We ran r²SCAN on nitrogen at the oxygen position in Ca1 O4 Rh3 (Pm-3n) (on 1 of 16 sublattice sites) and found that its substitution energy is 2.19 eV.
We ran PET-MAD-S 1.6 (machine-learned potential) on Sc1 Te4 (P4/mcc) and found that its lowest optical phonon at the zone centre (negative if imaginary) is 51.21 cm⁻¹.
When lutetium at the yttrium position in Rh9 Si2 Sn3 Y3 (P-62m) (on 1 of 6 sublattice sites) is calculated with r²SCAN, the lattice constant a is 9.738 Å, the lattice constant c is 3.485 Å, the mean distance from the doped site to its 17 nearest neighbours is 3.159 Å and the change in volume per atom is -0.376 %.
When beryllium at the arsenic position in As2 Ge2 Te5 (P-3m1) (on 1 of 8 sublattice sites) is calculated with rev-vdW-DF2, the substitution energy is -0.01 eV.
When the (001) face of Nb1 O4 Rh1 (P2/c) (5.1 Å thin film) is calculated with HISS, the calculated smallest direct gap is 3.272 eV.
When the (110) face of Mo9 W1 (P4/mmm) (6.6 Å thin film) is calculated with EAM (force field), the surface energy is 2.20 J/m².
We ran HSE on As1 Ba3 Ca3 P5 (R3) and found that its elastic Debye temperature is 298.4 K.
We ran r2SCAN+rVV10 on the neutral molybdenum vacancy (site 1 of 2) in Mo2 S8 Ta1 W1 (Pm) (supercell of 24 atoms) and found that its density of states within about 0.4 eV of the Fermi level is 0.380 states/eV per atom.
When the (11-20) surface of YAgAl (P-6m2) (6.9 Å film) is calculated with MACE-MPA-0 (machine-learned potential) (remark: doubtful: the cells may differ in a second way, such as a distortion that only some of them made, so their differences needn't come from the stated change), the surface energy is 1.07 J/m².
We ran GGA-PBEsol on the (110) face of Fe2 V1 W1 (P4/mmm) (5.8 Å thin film) and found that its mean distance to the nearest neighbour is 2.413 Å, its distance between the film's outermost nuclei is 4.139 Å and its shortest distance between two atoms is 2.328 Å.
We ran HSE on cadmium at the aluminum position in Al3 Cu1 Si2 Y3 (P31m) (on 1 of 9 sublattice sites) (remark: doubtful: it includes the strain energy of another functional's geometry) and found that its substitution energy is 0.50 eV.
We ran HSE on the (101) face of Ag2 Au4 Ca1 (I4/mmm) (4.3 Å thin film) (remark: doubtful: it includes the strain energy of another functional's geometry) and found that its surface energy is 0.90 J/m².
When TiNbGaC (P63mc) is calculated with r²SCAN, the lattice constant a is 3.085 Å and the lattice constant c is 13.55 Å.
When mercury at the copper position in Cu2 Sn1 Te3 (Imm2) (on 1 of 10 sublattice sites) is calculated with DFT-LDA (remark: doubtful: it includes the strain energy of another functional's geometry), the substitution energy is 0.33 eV.
We ran r²SCAN on the (100) face of Ba2 Cd1 Sb2 (Cmc21) (4.9 Å thin film) and found that its calculated smallest direct gap is 1.507 eV.
We ran r²SCAN on Hf2 In4 O12 Sn1 (P1) and found that its energy of formation is -2.47 eV per atom.
We ran r²SCAN on Cu4 S7 Se1 Sn2 Zn2 (P1) (near configuration) (remark: doubtful: the reference from which the result counts may be unsound) and found that its interaction energy of the pair (negative for attraction) is -0.022 eV.
We ran vdW-DF2 on zinc at the gallium position in a sheet of Ga1 Rh1 Se3 (on 1 of 4 sublattice sites) (remark: doubtful: a missing or small moment may come from starting with too little spin, or none) and found that its net spin moment of the cell is 0.000 μB and its largest spin moment on one atom is 0.000 μB.
We ran r2SCAN+rVV10 on the (010) face of Ni3 O6 Tl1 (C2/m) (8.4 Å thin film) and found that its net moment is 0.10 μB per atom.
When the (001) face of Co1 Si2 Zr2 (C2/m) (8.2 Å thin film) is calculated with GGA-PBEsol, the density of states within about 0.2 eV of the Fermi level is 0.907 states/eV per atom.
We ran DFT-LDA on the neutral cobalt vacancy in Al1 Co1 Cu1 (P21/m) (supercell of 24 atoms) and found that its density of states within about 0.4 eV of the Fermi level is 0.823 states/eV per atom, its spin polarisation near the Fermi level is -48.59 %, its net spin moment of the cell is 8.299 μB and its largest spin moment on one atom is 1.276 μB.
When neutral interstitial hydrogen in Ga5 In3 N8 (Cm) (32-atom host supercell, chemical potentials taken from the elemental phases) is calculated with HSE (remark: doubtful: it includes the strain energy of another functional's geometry), the defect formation energy is 2.02 eV.
We ran DD-PBE0 on calcium at the strontium position (8-fold site) in O7 Sn2 Sr3 (Cmcm) (on 1 of 6 sublattice sites) and found that its calculated widest gap near the Fermi level is 4.966 eV and its calculated gap between filled and empty levels is 4.966 eV.
We ran r2SCAN+D3(BJ) on phosphorus at the nitrogen position in N1 Ti3 Zn3 (Fd-3m) (on 1 of 4 sublattice sites) and found that its density of states within about 0.4 eV of the Fermi level is 0.663 states/eV per atom.
When antimony at the sulfur position (6-fold site) in Ag1 Cs1 S3 (C2/c) (on 1 of 24 sublattice sites) is calculated with r2SCANh, the calculated widest gap near the Fermi level is 1.311 eV, the calculated gap between filled and empty levels is 1.311 eV, the net spin moment of the cell is 1 μB and the largest spin moment on one atom is 0.431 μB.
We ran PET-OMat-S (machine-learned potential) on indium at the gallium position in Co1 Ga1 Pd1 Ti1 (F-43m) (on 1 of 8 sublattice sites) and found that its substitution energy is 0.71 eV.
We ran r²SCAN on Bi1 In3 S6 (P21/m) and found that its volume is 24.1 Å³ per atom.
We ran SevenNet-l3i5 (machine-learned potential) on Al1 Ga1 O8 Sb2 (P2) and found that its energy of mixing from GaSbO4 and AlSbO4 in the Pnc2 structure is -0.692 meV/atom.
When the (001) surface of Pd8AuSn2 (Immm) (6.0 Å film) is calculated with rev-vdW-DF2, the density of states within about 0.2 eV of the Fermi level is 0.941 states/eV per atom.
When the (010) face of Fe3 Si4 (C2/m) (7.2 Å thin film) is calculated with r2SCAN+rVV10, the surface energy is 2.10 J/m².
We ran MACE-MPA-0 (machine-learned potential) on the neutral rubidium vacancy in Cu1 K4 O2 Rb1 Se1 (P4/mmm) (36-atom host supercell, chemical potentials taken from the elemental phases) and found that its defect formation energy is 0.62 eV.
When Ge1 Se1 Te1 (P3m1) is calculated with DFT-LDA (remark: without LO-TO splitting), the top optical phonon is 225 cm⁻¹.